First-principles data

- intermetallic Y₂RuZn₃ [P2₁/m, monoclinic]: r2SCAN E_f -0.40 eV atom⁻¹